First-principles data

We ran vdW-DF on a Cd atom occupying a Ga lattice site (site 2 of 3) in Ca<sub>2</sub>Ir<sub>3</sub>ZnGa<sub>4</sub> [P-4m2] (1 in 16) and found that its DOS near E<sub>F</sub> (about ±0.4 eV) is 0.453 states/eV per atom.
When a neutral Y vacancy in Y<sub>6</sub>UO<sub>12</sub> [R-3] (38-atom cell) is calculated with PBEsol, the mean outward relaxation of the nearest neighbours around the defect is 0.202 angstrom and the largest displacement of a host atom is 0.273 angstrom.
We ran HSEsol on Zr<sub>3</sub>SSe<sub>5</sub> [P31m] and found that its computed minimum direct energy gap is 1.876 eV.
We ran r²SCAN on AgZn<sub>2</sub>GaS<sub>4</sub> (100) [I-42m] (5.5 Å film) and found that its surface formation energy is 0.75 J/m2.
We ran PBEsol+DMFT on a neutral O vacancy (site 1 of 2) in PtNi<sub>2</sub>Ag<sub>3</sub>O<sub>6</sub> [C2/m] (36-atom cell) and found that its maximum dynamically screened moment of a d shell in the paramagnetic state is 1.828 μ_B and its largest equal-time local magnetic moment of any d shell is 1.876 μ_B.
We ran optPBE-vdW on L12 TaRh<sub>3</sub> (111) [Pm-3m] (11.1 Å film) and found that its vacuum work function is 5.14 eV.
We ran SevenNet-l3i5 (machine-learned potential) on Ni<sub>2</sub>InSn<sub>3</sub> [Pn-3m] and found that its formation energy is -0.19 eV per atom.
We ran LDA on a two-dimensional crystal of Sc<sub>2</sub>CF<sub>2</sub> [P-3m1] (4 layers) and found that its E<sub>vac</sub> − E<sub>VBM</sub> is 5.38 eV.
We ran PBEsol on an Al atom occupying an In lattice site in φ-AgIn<sub>2</sub> [I4/mcm] (1 in 16) (remark: doubtful) and found that its DOS near E<sub>F</sub> (about ±0.4 eV) is 0.356 states/eV per atom.
When LaCoPdSb<sub>2</sub> [P4/nmm] is calculated with vdW-DF2, the DOS near E<sub>F</sub> (about ±0.2 eV) is 0.531 states/eV per atom.
When a Rh atom occupying a Zn lattice site in zinc telluride (ZnTe) [P6<sub>4</sub>22] (1 in 12) is calculated with r²SCAN, the lattice constant a is 4.232 angstrom, the lattice parameter c is 9.734 angstrom, the ⟨d<sub>NN</sub>⟩ (dopant site, 4-fold coordination) is 2.739 angstrom and the per-atom volume change ΔV/V<sub>0</sub> is -1.719 %.
When LaCoPdP<sub>2</sub> (110) [P4/nmm] (6.2 Å film) is calculated with TM (remark: doubtful: it includes the strain energy of another functional's geometry), the surface formation energy is 1.58 J/m2.
We ran rev-vdW-DF2 on a film with its surfaces parallel to the (110) planes of YPd<sub>2</sub>Sn (about 7 Å thick, with Ni for the outermost Pd) and found that its vacuum work function is 3.64 eV.
When the (101) surface of Ag4SnSb [P4/mmm] (13.6 Å film) is calculated with PBEsol, the surface formation energy is 0.74 J/m2.
When HfMoSb [I4/mmm] is calculated with AM05+SOC, the DOS near E<sub>F</sub> (about ±0.4 eV) is 0.382 states/eV per atom.
We ran r²SCAN on CdSnZnO<sub>3</sub> (010) [P2<sub>1</sub>/m] (8.8 Å film) and found that its electron affinity χ is 4.11 eV.
When CoOsF<sub>6</sub> (11-20) [R-3] (5.2 Å film) is calculated with HSE06, the largest local magnetic moment (spin contribution) is 2.613 μ_B.
When Zr<sub>4</sub>FeAg [P4/mcc] is calculated with PET-OMat-S (machine-learned potential), the bulk modulus K is 97 GPa.
When a Ni atom occupying a Cr lattice site in NaCrSe<sub>2</sub> [P-3m1] (1 in 9) is calculated with HSE06, the computed largest energy gap near the Fermi level is 1.406 eV, the computed energy separation between the highest filled and lowest empty states is 0.232 eV, the M<sub>tot</sub> per cell is 25 μ_B and the largest local magnetic moment (spin contribution) is 3.191 μ_B.
When a C atom occupying a Ge lattice site (site 1 of 3) in ordered Ge<sub>0.75</sub>Si<sub>0.25</sub> [Pmma] (1 in 24) is calculated with LDA (remark: doubtful: it includes the strain energy of another functional's geometry), the substitution energy is 2.31 eV.
When SrCa3Pd4Ag4 [Pmm2] is calculated with PET-OMat-S (machine-learned potential), the formation energy is -0.51 eV per atom.
When a neutral As antisite on the Ga site (site 2 of 2) in GaBAs<sub>2</sub> [Fmm2] (32-atom cell, from the pure elements) is calculated with PBEsol, the formation energy E<sub>f</sub> is 1.70 eV.
We ran LDA on the (11-20) surface of Mg4Ag3Ge [R-3m] (11.6 Å film) and found that its vacuum work function is 3.92 eV.
We ran rev-vdW-DF2 on a neutral As vacancy in K2AuAsS4 [P21/m] (32-atom cell) and found that its computed largest energy gap near the Fermi level is 0.752 eV and its computed energy separation between the highest filled and lowest empty states is 0.000 eV.
When Nb<sub>4</sub>MnFe<sub>3</sub> [Im-3m] is calculated with SevenNet-l3i5 (machine-learned potential), the alloy formation enthalpy from the Pm-3m parent compounds NbMn and NbFe is -27.96 meV atom⁻¹.
When the (101) surface of Ti5Co4Al [P4/mmm] (5.7 Å film) is calculated with r²SCAN (remark: doubtful), the surface formation energy is 2.52 J/m2.
We ran rVV10 on Mg2MnI3Br3 [P1] and found that its bulk modulus K is 20 GPa.
When Pb substituting for Sb in Zr5Sb3S [P63/mcm] (1 in 12) is calculated with PBEsol, the DOS near E<sub>F</sub> (about ±0.4 eV) is 0.550 states/eV per atom.
When Hf<sub>3</sub>Rh<sub>2</sub>NiGa<sub>3</sub> [P-62m] is calculated with PBEsol, the volume is 15.9 Å³/atom.
When the (11-20) surface of Mg2Cd3STe4 [R3m] (4.5 Å film) is calculated with HISS, the computed minimum direct energy gap is 3.478 eV.
When Ba<sub>3</sub>RuN<sub>3</sub> (0001) [P6<sub>3</sub>/m] (5.5 Å film) is calculated with PBEsol, the surface formation energy is 0.51 J/m2.
When MnNbO4 [I-4m2] is calculated with PBEsol, the C<sub>13</sub> is 120.7 GPa, the C<sub>33</sub> is 157.5 GPa, the C<sub>44</sub> is 37.99 GPa, the largest local magnetic moment (spin contribution) is 3.540 μ_B, the Poisson's ratio (Voigt–Reuss–Hill average) is 0.354 and the polycrystalline longitudinal elastic wave velocity v<sub>l</sub> is 6.779 km s⁻¹.